Relaxed structures from a DFT study of an O vacancy near the interface of Al2O3 on GaN(0001)

They can include metastable forms and reference structures, such as a clean host or a free molecule. Learned potentials proposed many of the starting structures, and made any amorphous part.

A reaction's end (Al52Ga75H5N75O78, charge +1), relaxed in r2SCAN:
285
Lattice="11.4785 0 0 -0.4415 11.47 0 -0.3313 -0.3754 23.6772" pbc="T T T"
N 7.866 5.495 0.04
N 3.405 0.914 0.126
N 8.739 2.452 0.126
N 2.522 3.998 0.077
N 10.953 4.774 0.133
N 6.964 8.559 0.141
N 0.798 10.066 0.083
N 6.53 0.169 0.244
N 0.33 1.688 0.231
N 4.748 6.256 0.176
N 1.683 7.052 0.268
N 10.045 7.825 0.301
N 3.9 9.345 0.253
N 9.156 10.888 0.28
Ga 5.174 1.491 0.728
Ga 7.358 3.738 0.687
Ga 2.123 2.229 0.794
Ga 10.465 3.006 0.799
Ga 4.307 4.461 0.766
Ga 1.219 5.235 0.816
Ga 9.577 5.998 0.816
Ga 6.561 6.751 0.778
Ga 2.531 10.613 0.812
Ga 10.961 11.331 0.824
Ga 8.302 0.726 0.866
Ga 3.475 7.538 0.867
Ga 0.335 8.337 0.865
Ga 8.687 9.082 0.891
Ga 5.683 9.824 0.857
N 5.186 1.442 2.695
N 2.098 2.21 2.729
N 10.491 2.97 2.741
N 7.387 3.727 2.678
N 4.3 4.484 2.721
N 6.526 6.786 2.732
N 8.283 0.687 2.786
N 1.222 5.258 2.753
N 9.607 6.01 2.76
N 3.431 7.551 2.784
N 0.347 8.32 2.79
N 8.717 9.088 2.81
N 5.646 9.852 2.779
N 2.536 10.615 2.751
N 10.948 11.37 2.758
Ga 6.508 0.181 3.392
Ga 3.428 0.935 3.371
Ga 0.335 1.693 3.391
Ga 8.715 2.482 3.386
Ga 5.637 3.217 3.356
Ga 2.543 3.985 3.395
Ga 10.934 4.747 3.404
Ga 7.835 5.495 3.371
Ga 4.764 6.264 3.376
Ga 1.663 7.035 3.418
Ga 10.048 7.797 3.405
Ga 6.955 8.563 3.421
Ga 3.869 9.348 3.398
Ga 0.783 10.103 3.427
Ga 9.171 10.878 3.414
N 6.509 0.176 5.331
N 3.415 0.932 5.319
N 0.332 1.687 5.336
N 8.725 2.465 5.336
N 5.635 3.222 5.306
N 2.532 3.983 5.341
N 10.931 4.744 5.35
N 7.837 5.51 5.318
N 4.753 6.282 5.321
N 10.05 7.801 5.348
N 3.861 9.348 5.338
N 1.654 7.035 5.355
N 6.957 8.581 5.356
N 0.771 10.098 5.359
N 9.171 10.875 5.354
Ga 4.309 4.495 5.943
Ga 11.376 -0.093 6.002
Ga 8.278 0.676 5.976
Ga 5.178 1.444 5.959
Ga 2.092 2.196 5.985
Ga 10.492 2.959 5.989
Ga 7.395 3.734 5.969
Ga 1.211 5.256 6.003
Ga 9.598 6.018 5.975
Ga 6.523 6.789 5.963
Ga 3.423 7.558 5.963
Ga 0.331 8.312 5.998
Ga 8.735 9.085 5.986
Ga 5.627 9.864 5.974
Ga 2.534 10.621 5.981
N -0.093 -0.106 7.947
N 8.277 0.664 7.923
N 5.162 1.449 7.899
N 2.081 2.193 7.94
N 10.498 2.948 7.943
N 7.397 3.734 7.916
N 4.305 4.506 7.879
N 9.59 6.015 7.92
N 6.528 6.809 7.903
N 3.414 7.565 7.905
N 0.331 8.303 7.944
N 8.75 9.084 7.929
N 5.621 9.88 7.915
N 2.519 10.62 7.922
N 1.2 5.255 7.965
Ga 5.618 3.227 8.519
Ga 2.559 3.976 8.534
Ga 4.756 6.295 8.495
Ga 6.965 8.612 8.521
Ga 3.85 9.357 8.536
Ga 6.495 0.205 8.564
Ga 3.413 0.92 8.572
Ga 0.325 1.66 8.614
Ga 8.72 2.445 8.55
Ga 10.886 4.743 8.579
Ga 7.829 5.524 8.566
Ga 1.663 7.051 8.577
Ga 10.05 7.782 8.588
Ga 0.775 10.075 8.606
Ga 9.177 10.873 8.582
N 4.766 6.317 10.415
N 6.458 0.265 10.511
N 3.386 0.911 10.523
N 8.718 2.447 10.487
N 5.608 3.247 10.45
N 2.587 3.975 10.487
N 10.856 4.74 10.55
N 7.797 5.53 10.528
N 10.05 7.749 10.538
N 6.97 8.665 10.45
N 3.839 9.371 10.471
N 9.196 10.882 10.523
N 0.313 1.624 10.599
N 1.683 7.024 10.559
N 0.784 10.011 10.562
Ga 7.374 3.716 11.049
Ga 1.207 5.21 10.984
Ga 5.614 9.931 11.045
Ga 2.096 2.198 11.123
Ga 10.456 2.923 11.128
Ga 4.356 4.558 11.07
Ga 6.495 6.869 11.069
Ga 3.474 7.588 11.076
Ga 8.756 9.108 11.088
Ga 8.258 0.662 11.184
Ga 5.103 1.525 11.183
Ga 0.322 8.233 11.243
Ga 2.518 10.598 11.189
Ga 9.521 6.019 11.274
Ga -0.529 11.259 11.283
H 8.282 0.575 12.712
O 1.085 5.002 12.815
O 6.567 7.386 12.837
O 1.837 2.403 12.946
O 7.297 3.358 12.875
O 4.773 4.792 12.917
O 3.883 7.532 12.876
O 9.057 8.963 12.917
O 5.328 10.036 12.855
O 4.663 2.004 12.98
O 10.398 3.007 13.071
O 9.02 6.139 13.139
O 0.204 7.828 13.139
O -0.256 10.665 13.066
O 2.537 10.817 13.066
Al 0.565 3.519 13.71
Al 8.127 7.679 13.656
Al 5.613 3.338 13.759
Al 5.296 8.422 13.768
Al 8.731 2.934 13.881
Al 4.045 6.094 13.893
Al 0.84 6.362 13.901
Al 4.14 10.931 13.927
Al 10.557 9.188 14.054
Al 2.976 2.351 14.329
Al 1.114 11.088 14.28
O 8.651 1.343 14.7
O 2.437 6.168 14.716
O 6.956 8.637 14.847
O -0.284 5.313 14.858
Al 9.355 5.761 14.907
O 4.256 9.439 14.915
O 5.575 0.497 14.966
O 4.158 3.569 15.007
O 3.112 0.726 15.146
O 0.42 0.795 15.076
O 5.061 6.875 15.08
O 9.606 7.652 15.113
O 6.674 2.994 15.231
O 1.451 3.14 15.227
O 8.974 4.053 15.179
O 0.687 9.556 15.209
O 9.446 10.273 15.196
Al 10.155 0.533 15.301
Al 7.051 1.189 15.565
O 7.532 5.965 15.698
Al 7.966 9.666 15.912
Al 6.496 7.341 16.119
Al 7.466 4.238 16.293
Al 4.514 0.884 16.438
Al 2.493 6.492 16.443
Al 0.645 2.066 16.467
O 7.281 11.121 16.544
Al -0.118 5.212 16.64
Al 4.11 9.141 16.581
O 10.329 1.595 16.707
Al 4.33 3.939 16.726
O 0.77 6.735 16.802
O 2.684 8.184 16.792
Al 0.935 8.808 16.802
O 9.753 5.882 17
Al 9.561 7.658 17.037
O 7.936 8.333 17.101
O 6.168 1.448 17.195
O 3.845 2.355 17.343
O 4.009 10.752 17.338
O 0.163 3.687 17.447
O 5.91 4.506 17.384
O 3.194 5.197 17.403
O 5.347 8.079 17.353
O 10.724 8.928 17.449
O 1.46 1.315 17.822
O 8.522 3.84 17.776
Al 9.551 2.454 17.99
Al 7.183 0.391 18.06
O 1.546 9.728 18.36
Al 9.072 5.376 18.707
Al 1.583 -0.067 18.796
O 8.556 1.166 18.751
Al 3.437 2.31 19.065
O 9.688 7.246 19.06
Al 5.082 7.685 19.056
Al 4.111 10.65 19.122
Al 5.917 4.635 19.202
Al 10.325 9.303 19.154
O 5.917 10.803 19.227
Al 0.353 3.505 19.318
O 3.317 0.494 19.445
O 10.637 2.206 19.405
O 2.193 3.617 19.36
O 10.725 4.973 19.429
Al 2.934 5.305 19.355
O 4.653 6.007 19.405
O 1.671 6.615 19.432
O 3.76 8.857 19.413
O 8.76 10.167 19.383
O -0.47 11.025 19.469
Al 1.946 8.417 19.618
Al 9.958 0.524 19.695
O 4.889 3.23 19.729
O 7.547 5.213 19.717
Al 7.163 9.698 19.834
Al -0.206 6.664 19.851
O 6.506 8.117 19.933
O 0.15 8.483 20.102
H 2.893 10.388 21.031
O 0.539 3.638 21.284
O 3.061 5.122 21.291
O 9.386 0.653 21.417
O 6.752 2.019 21.376
O 3.8 10.596 21.4
O 3.365 2.244 21.512
O 5.826 4.752 21.547
O 2.071 8.627 21.461
Al 5.286 2.909 21.603
O 8.97 3.844 21.579
O 10.789 6.302 21.579
O 7.259 9.78 21.612
Al 7.619 5.133 21.663
O 8.032 6.924 21.729
O 4.851 7.611 21.74
O 10.047 9.257 21.752
Al 0.499 9.612 21.817
Al 2.857 0.549 21.941
Al 8.369 2.122 21.921
Al 2.222 3.645 21.858
Al 10.614 4.502 21.932
Al 6.658 8.081 21.879
Al 4.494 5.858 21.997
Al 3.666 8.87 22.124
Al 8.79 10.489 22.137
Al 9.641 7.522 22.156
H 6.265 -0.207 22.902
H -0.01 1.298 22.887
H 1.346 6.7 22.925
N 5.255 2.857 23.651

A reaction's end (Al52Ga75H5N75O78, charge +1), relaxed in r2SCAN:
285
Lattice="11.4785 0 0 -0.4415 11.47 0 -0.3313 -0.3754 23.6772" pbc="T T T"
N 5.632 3.245 0.007
N 8.778 2.451 0.14
N 2.552 4.012 0.08
N 10.986 4.772 0.142
N 7.899 5.488 0.058
N 0.811 10.06 0.075
N 6.565 0.173 0.234
N 0.364 1.68 0.205
N 4.772 6.266 0.188
N 7 8.555 0.151
N 3.94 9.371 0.186
N 1.709 7.056 0.272
N 10.071 7.818 0.317
N 9.182 10.882 0.28
Ga 5.196 1.486 0.7
Ga 2.178 2.205 0.718
Ga 7.395 3.736 0.711
Ga 2.573 10.623 0.748
Ga 10.505 3.001 0.802
Ga 4.337 4.471 0.772
Ga 1.252 5.24 0.824
Ga 9.605 5.99 0.831
Ga 6.588 6.751 0.782
Ga 3.507 7.578 0.831
Ga 5.702 9.824 0.831
Ga 10.985 11.329 0.815
Ga 8.328 0.723 0.864
Ga 0.362 8.333 0.876
Ga 8.71 9.079 0.9
N 5.2 1.439 2.674
N 2.125 2.201 2.678
N 10.517 2.968 2.742
N 7.412 3.725 2.694
N 4.32 4.487 2.725
N 6.546 6.784 2.738
N 2.554 10.62 2.706
N 10.965 11.369 2.749
N 8.302 0.686 2.785
N 1.242 5.258 2.758
N 9.626 6.008 2.772
N 3.451 7.562 2.763
N 0.366 8.32 2.795
N 8.737 9.086 2.817
N 5.664 9.852 2.764
Ga 3.444 0.932 3.348
Ga 5.653 3.213 3.347
Ga 6.521 0.179 3.377
Ga 0.366 1.692 3.371
Ga 8.738 2.478 3.387
Ga 2.562 3.972 3.375
Ga 10.955 4.745 3.406
Ga 7.851 5.496 3.379
Ga 4.777 6.272 3.366
Ga 1.69 7.037 3.41
Ga 10.066 7.796 3.409
Ga 6.967 8.564 3.415
Ga 3.884 9.356 3.377
Ga 0.809 10.108 3.409
Ga 9.189 10.878 3.412
N 6.516 0.175 5.321
N 3.424 0.928 5.302
N 0.345 1.685 5.323
N 8.735 2.463 5.338
N 5.643 3.217 5.301
N 2.54 3.976 5.328
N 7.844 5.51 5.326
N 4.759 6.283 5.317
N 3.868 9.35 5.324
N 0.783 10.097 5.347
N 10.94 4.742 5.352
N 1.665 7.033 5.351
N 10.057 7.799 5.352
N 6.962 8.58 5.354
N 9.179 10.873 5.353
Ga 4.316 4.493 5.931
Ga 11.386 -0.095 5.989
Ga 8.282 0.674 5.971
Ga 5.185 1.44 5.951
Ga 2.102 2.191 5.974
Ga 10.503 2.955 5.983
Ga 7.401 3.731 5.966
Ga 1.221 5.252 5.992
Ga 9.605 6.016 5.976
Ga 6.526 6.79 5.963
Ga 3.432 7.561 5.955
Ga 0.341 8.311 5.988
Ga 8.738 9.083 5.983
Ga 5.632 9.864 5.966
Ga 2.543 10.62 5.971
N -0.095 -0.11 7.938
N 8.271 0.662 7.92
N 5.162 1.443 7.895
N 2.081 2.186 7.931
N 10.496 2.945 7.939
N 7.393 3.733 7.917
N 4.303 4.503 7.873
N 9.586 6.012 7.924
N 6.523 6.809 7.908
N 3.413 7.565 7.902
N 0.328 8.299 7.937
N 8.741 9.08 7.929
N 5.617 9.879 7.913
N 2.519 10.616 7.914
N 1.198 5.25 7.959
Ga 8.716 2.443 8.544
Ga 5.614 3.221 8.514
Ga 2.557 3.97 8.523
Ga 4.75 6.291 8.492
Ga 6.954 8.612 8.527
Ga 3.849 9.355 8.536
Ga 6.49 0.198 8.568
Ga 3.412 0.915 8.566
Ga 0.322 1.656 8.603
Ga 10.883 4.741 8.575
Ga 7.822 5.523 8.568
Ga 1.661 7.047 8.566
Ga 10.044 7.781 8.581
Ga 0.773 10.072 8.594
Ga 9.171 10.87 8.569
N 4.746 6.31 10.418
N 6.447 0.256 10.521
N 3.378 0.903 10.519
N 8.704 2.445 10.482
N 5.595 3.238 10.45
N 2.576 3.964 10.477
N 7.779 5.531 10.536
N 1.673 7.017 10.55
N 10.033 7.751 10.534
N 6.945 8.665 10.465
N 3.828 9.368 10.475
N 9.177 10.876 10.511
N 0.3 1.619 10.589
N 10.842 4.74 10.553
N 0.773 10.006 10.55
Ga 7.36 3.711 11.048
Ga 1.198 5.201 10.972
Ga 2.084 2.188 11.111
Ga 10.441 2.918 11.122
Ga 4.341 4.548 11.064
Ga 6.469 6.868 11.075
Ga 3.457 7.586 11.074
Ga 8.736 9.104 11.082
Ga 5.59 9.933 11.083
Ga 8.25 0.66 11.181
Ga 5.093 1.515 11.186
Ga 0.309 8.226 11.226
Ga 2.503 10.593 11.185
Ga 9.505 6.024 11.274
Ga -0.549 11.253 11.255
H 8.293 0.575 12.71
O 1.107 4.972 12.805
O 1.828 2.372 12.938
O 7.276 3.346 12.872
O 4.753 4.774 12.919
O 6.489 7.387 12.853
O 3.845 7.541 12.886
O 8.992 8.947 12.922
O 5.252 10.055 12.896
O 4.651 1.975 12.993
O -0.321 10.638 13.034
O 10.378 2.992 13.067
O 8.976 6.156 13.145
O 0.166 7.786 13.108
O 2.485 10.807 13.066
Al 0.553 3.493 13.691
Al 8.049 7.668 13.652
Al 5.596 3.319 13.765
Al 5.225 8.451 13.802
Al 8.707 2.924 13.884
Al 4.036 6.089 13.875
Al 0.833 6.335 13.875
Al 10.491 9.159 14.025
Al 4.061 10.967 13.992
Al 1.046 11.067 14.228
Al 2.967 2.325 14.325
O 8.614 1.337 14.713
O 2.432 6.187 14.705
O -0.3 5.282 14.819
Al 9.35 5.777 14.902
O 6.915 8.634 14.865
O 5.543 0.491 15.03
O 0.381 0.773 15.042
O 4.142 3.544 15.017
O 4.195 9.454 14.991
O 3.11 0.7 15.142
O 5.002 6.86 15.115
O 9.647 7.658 15.14
O 0.63 9.503 15.116
O 6.663 2.994 15.232
O 1.433 3.116 15.21
O 8.954 4.067 15.163
O 9.408 10.264 15.21
Al 10.119 0.526 15.296
Al 7.022 1.191 15.608
O 7.524 5.989 15.696
Al 7.923 9.676 15.933
Al 6.456 7.342 16.13
Al 7.458 4.246 16.277
Al 0.628 2.042 16.445
Al 2.567 6.535 16.426
Al 4.486 0.887 16.514
Al -0.105 5.176 16.594
Al 0.836 8.586 16.575
O 7.232 11.12 16.579
O 10.308 1.609 16.688
Al 4.324 3.939 16.73
O 0.79 6.716 16.677
Al 4.063 9.22 16.683
O 2.593 8.266 16.885
O 9.783 5.881 17
Al 9.568 7.664 17.07
O 7.945 8.338 17.111
O 6.148 1.478 17.228
O 3.819 2.374 17.395
O 0.207 3.685 17.441
O 5.916 4.515 17.363
O 3.209 5.229 17.396
O 5.313 8.089 17.36
O 10.837 8.913 17.495
O 3.932 10.805 17.482
O 1.437 1.228 17.739
O 8.524 3.835 17.758
Al 9.508 2.419 17.992
Al 7.09 0.365 18.114
Al 9.088 5.351 18.697
O 8.519 1.139 18.755
Al 1.568 0.029 18.907
O 1.929 9.967 18.933
O 9.714 7.266 19.041
Al 3.501 2.408 19.138
Al 5.157 7.643 19.075
Al 5.96 4.633 19.181
Al 10.329 9.294 19.197
O 5.842 10.754 19.247
Al 0.358 3.508 19.31
Al 3.817 10.536 19.338
O 10.634 2.193 19.382
O 2.211 3.652 19.372
O 10.73 4.97 19.426
Al 2.953 5.338 19.366
O 4.7 5.971 19.395
O 1.653 6.608 19.415
O 8.757 10.153 19.395
O 3.818 8.659 19.539
O -0.479 11.024 19.504
Al 9.927 0.504 19.693
O 3.16 0.725 19.714
O 4.966 3.252 19.74
O 7.579 5.201 19.717
Al 2.002 8.385 19.741
Al 7.128 9.712 19.843
Al -0.196 6.657 19.851
O 6.586 8.082 19.931
O 0.17 8.477 20.12
O 0.57 3.627 21.282
O 3.075 5.174 21.292
O 3.867 10.619 21.278
O 9.399 0.645 21.424
O 6.784 2.057 21.399
H 1.145 11.116 21.536
O 3.484 2.345 21.582
O 9.004 3.842 21.587
O 5.849 4.783 21.585
O 10.805 6.296 21.578
O 2.052 8.573 21.557
O 7.267 9.775 21.622
Al 3.218 0.523 21.725
Al 5.332 2.962 21.652
Al 7.641 5.123 21.684
O 8.049 6.905 21.742
O 4.89 7.636 21.764
O 10.049 9.225 21.751
Al 0.478 9.455 21.848
Al 8.399 2.125 21.94
Al 2.265 3.681 21.87
Al 10.646 4.494 21.945
Al 6.678 8.074 21.886
Al 4.516 5.901 22.012
Al 3.698 8.982 22.008
Al 8.794 10.476 22.139
Al 9.642 7.493 22.178
H 6.287 -0.219 22.891
H -0.016 1.298 22.863
H 1.373 6.709 22.93
N 3.119 0.525 23.661

A reaction's end (Al52Ga75H5N75O78, charge +1), relaxed in r2SCAN:
285
Lattice="11.4785 0 0 -0.4415 11.47 0 -0.3313 -0.3754 23.6772" pbc="T T T"
N 3.43 0.899 0.002
N 7.873 5.498 0.041
N 8.751 2.457 0.116
N 2.533 4.013 0.076
N 10.963 4.782 0.136
N 0.797 10.087 0.055
N 6.548 0.175 0.235
N 0.343 1.692 0.205
N 4.756 6.272 0.178
N 6.971 8.558 0.151
N 3.916 9.372 0.212
N 1.691 7.064 0.261
N 10.052 7.834 0.297
N 9.17 10.887 0.281
Ga 5.174 1.49 0.688
Ga 2.16 2.206 0.717
Ga 7.367 3.74 0.689
Ga 10.481 3.007 0.786
Ga 4.319 4.471 0.759
Ga 1.234 5.244 0.813
Ga 9.584 6.003 0.814
Ga 6.566 6.752 0.781
Ga 3.486 7.575 0.833
Ga 0.347 8.352 0.849
Ga 5.683 9.832 0.843
Ga 2.551 10.634 0.763
Ga 10.972 11.344 0.814
Ga 8.309 0.731 0.856
Ga 8.691 9.085 0.893
N 5.187 1.441 2.671
N 2.11 2.203 2.681
N 10.499 2.97 2.731
N 7.396 3.727 2.68
N 4.306 4.487 2.717
N 6.531 6.785 2.735
N 2.538 10.62 2.719
N 10.951 11.372 2.749
N 8.288 0.689 2.779
N 1.227 5.26 2.75
N 9.61 6.013 2.758
N 3.436 7.56 2.764
N 0.351 8.326 2.778
N 8.721 9.088 2.812
N 5.65 9.853 2.772
Ga 3.431 0.936 3.348
Ga 5.64 3.214 3.341
Ga 6.508 0.183 3.376
Ga 0.351 1.696 3.368
Ga 8.723 2.481 3.379
Ga 2.548 3.975 3.369
Ga 10.939 4.747 3.394
Ga 7.838 5.495 3.37
Ga 4.762 6.27 3.364
Ga 1.671 7.04 3.402
Ga 10.054 7.8 3.399
Ga 6.955 8.564 3.415
Ga 3.869 9.355 3.379
Ga 0.792 10.108 3.409
Ga 9.175 10.881 3.406
N 6.507 0.172 5.322
N 3.415 0.926 5.305
N 0.334 1.683 5.322
N 8.726 2.461 5.333
N 5.634 3.214 5.299
N 2.53 3.973 5.325
N 10.929 4.74 5.344
N 7.835 5.506 5.32
N 4.75 6.279 5.316
N 1.653 7.031 5.346
N 10.047 7.798 5.346
N 3.857 9.347 5.327
N 0.771 10.095 5.349
N 6.953 8.577 5.354
N 9.169 10.871 5.351
Ga 4.306 4.488 5.929
Ga 8.274 0.672 5.969
Ga 5.176 1.437 5.951
Ga 2.092 2.188 5.972
Ga 10.494 2.953 5.979
Ga 7.393 3.728 5.962
Ga 1.211 5.248 5.987
Ga 9.596 6.013 5.969
Ga 6.518 6.785 5.958
Ga 3.421 7.556 5.951
Ga 0.331 8.309 5.987
Ga 8.729 9.082 5.979
Ga 5.623 9.861 5.965
Ga 2.533 10.618 5.972
Ga 10.934 11.374 5.99
N -0.101 -0.115 7.944
N 8.267 0.656 7.922
N 5.157 1.435 7.897
N 2.076 2.178 7.932
N 10.493 2.938 7.939
N 7.391 3.725 7.915
N 4.299 4.493 7.873
N 9.581 6.005 7.919
N 6.519 6.801 7.905
N 3.407 7.558 7.898
N 0.323 8.293 7.939
N 8.735 9.076 7.928
N 5.611 9.871 7.913
N 2.512 10.609 7.919
N 1.194 5.24 7.957
Ga 8.715 2.436 8.545
Ga 5.613 3.212 8.512
Ga 2.552 3.959 8.523
Ga 4.744 6.284 8.485
Ga 6.949 8.604 8.524
Ga 3.843 9.347 8.535
Ga 6.488 0.19 8.567
Ga 3.406 0.908 8.571
Ga 0.321 1.651 8.608
Ga 10.878 4.733 8.573
Ga 7.818 5.514 8.564
Ga 1.657 7.036 8.562
Ga 10.037 7.774 8.575
Ga 0.767 10.066 8.598
Ga 9.166 10.865 8.573
N 5.603 3.223 10.449
N 4.742 6.3 10.411
N 6.452 0.243 10.522
N 3.378 0.892 10.528
N 8.712 2.434 10.486
N 2.579 3.946 10.482
N 7.777 5.52 10.535
N 1.673 6.999 10.546
N 10.027 7.742 10.528
N 6.944 8.653 10.464
N 3.825 9.356 10.475
N 9.176 10.868 10.52
N 0.307 1.612 10.6
N 10.84 4.73 10.554
N 0.768 9.995 10.562
Ga 1.199 5.182 10.972
Ga 2.089 2.176 11.139
Ga 10.449 2.909 11.132
Ga 7.367 3.698 11.052
Ga 4.347 4.534 11.052
Ga 6.463 6.855 11.067
Ga 3.455 7.573 11.073
Ga 8.734 9.094 11.079
Ga 5.588 9.92 11.082
Ga 8.249 0.653 11.189
Ga 5.099 1.5 11.186
Ga 0.308 8.206 11.213
Ga 2.504 10.581 11.19
Ga 9.503 6.015 11.266
Ga -0.549 11.248 11.265
H 8.289 0.583 12.723
O 1.113 4.931 12.803
O 6.471 7.371 12.849
O 7.304 3.324 12.877
O 4.79 4.762 12.896
O 3.843 7.523 12.887
O 8.989 8.928 12.924
O 5.249 10.041 12.896
O 4.679 1.944 12.996
O 1.837 2.346 12.977
O 10.402 2.962 13.083
O 8.972 6.147 13.142
O 0.158 7.748 13.088
O -0.332 10.664 13.062
O 2.491 10.789 13.073
Al 8.028 7.649 13.637
Al 0.563 3.475 13.738
Al 5.615 3.302 13.753
Al 5.21 8.444 13.805
Al 8.738 2.903 13.893
Al 4.054 6.06 13.861
Al 0.84 6.303 13.857
Al 10.489 9.136 14.018
Al 4.075 10.97 13.998
Al 1.066 11.019 14.238
Al 2.976 2.304 14.366
O 2.442 6.15 14.678
O 8.687 1.335 14.764
O -0.29 5.235 14.808
Al 9.355 5.766 14.89
O 6.915 8.615 14.861
O 5.599 0.466 15.024
O 4.152 3.563 14.986
O 4.196 9.451 15.001
O 4.992 6.836 15.126
O 9.69 7.635 15.146
O 0.638 9.429 15.068
O 0.479 0.668 15.212
O 3.171 0.668 15.154
O 6.676 2.984 15.232
O 8.968 4.058 15.168
O 9.428 10.235 15.22
O 1.439 3.053 15.271
Al 10.183 0.489 15.365
Al 7.065 1.185 15.603
O 7.535 5.984 15.68
Al 7.929 9.657 15.923
Al 6.453 7.326 16.134
Al 7.469 4.242 16.279
Al 2.607 6.489 16.397
Al 4.548 0.854 16.51
Al 0.832 8.467 16.484
Al 0.701 1.994 16.594
Al -0.115 5.131 16.59
O 0.817 6.642 16.648
O 7.269 11.108 16.576
Al 4.36 3.936 16.705
Al 4.048 9.216 16.698
O 10.381 1.537 16.777
O 2.591 8.223 16.846
O 9.795 5.878 17.012
Al 9.575 7.652 17.057
O 7.952 8.319 17.098
O 6.184 1.47 17.225
O 3.834 2.357 17.303
O 5.931 4.529 17.36
O 3.23 5.196 17.382
O 5.31 8.091 17.358
O 0.156 3.652 17.465
O -0.595 8.869 17.492
O 3.995 10.793 17.51
O 8.539 3.835 17.753
Al 9.557 2.447 18.005
Al 7.162 0.378 18.092
O 1.5 1.413 18.11
H 0.746 9.795 18.249
O 1.625 9.943 18.64
O 8.537 1.178 18.746
Al 9.079 5.345 18.701
Al 3.392 2.365 19.013
O 9.7 7.294 19.052
Al 5.085 7.698 19.074
Al 5.917 4.657 19.19
Al 10.247 9.234 19.231
Al 1.569 0.127 19.296
Al 0.356 3.494 19.344
O 8.709 10.146 19.338
O 5.932 10.817 19.281
O 10.606 2.214 19.447
O 2.187 3.683 19.364
O 10.731 4.986 19.42
Al 2.953 5.328 19.371
O 4.661 6.025 19.388
O 1.675 6.631 19.402
O 3.752 8.831 19.426
Al 4.122 10.682 19.407
O -0.558 10.994 19.427
O 3.401 0.636 19.628
Al 9.906 0.511 19.688
O 4.86 3.286 19.679
O 7.559 5.215 19.699
Al 1.985 8.41 19.712
Al -0.186 6.662 19.853
O 6.52 8.107 19.932
Al 7.142 9.697 19.866
O 0.172 8.478 20.093
O 6.753 2.094 21.344
O 0.553 3.646 21.288
O 3.055 5.169 21.296
O 3.964 10.641 21.338
O 9.35 0.641 21.408
O 5.818 4.793 21.534
O 2.067 8.641 21.508
O 3.44 2.314 21.559
Al 5.268 2.952 21.589
O 8.981 3.858 21.576
O 10.789 6.308 21.57
O 7.266 9.765 21.632
Al 3.125 0.48 21.72
Al 7.616 5.134 21.668
O 8.029 6.922 21.726
O 4.841 7.658 21.736
O 10.028 9.249 21.691
Al 0.513 9.62 21.799
Al 8.363 2.137 21.912
Al 2.25 3.661 21.864
Al 10.624 4.506 21.941
Al 6.647 8.077 21.896
Al 4.488 5.91 22.003
Al 3.689 9.022 22.05
Al 8.786 10.485 22.146
Al 9.634 7.519 22.156
H 6.251 -0.227 22.892
H -0.004 1.292 22.86
H 1.358 6.714 22.918
N 5.276 2.872 23.657
